Q: What does SevenNet-0+D3(BJ) (machine-learned potential) give for In₄Si₃GeO₁₄ [R3̄m, rhombohedral] (remark: doubtful: the cell and its end members may not have kept one structure)?
A: The mixing energy relative to In₂Ge₂O₇ and In₂Si₂O₇ in the Fd3̄m structure is -1.650 meV atom⁻¹.